When GaZn2Ti3 (space group Cmmm, No. 65) (wavelength: 555, thickness: 200) is calculated with PBEsol, for the best-conducting or the mean polarisation (remark: above a zero of ε1 at 1.65 eV that is too damped to count), the lowest plasmon energy (best-conducting or mean polarization) is 15.67 eV.

When Bi2NiO6 (space group P42/mnm) is calculated with Boltzmann equation in r2SCAN+U, the mean relative phonon linewidth at 300 K (r2SCAN+U) is 1.3 %.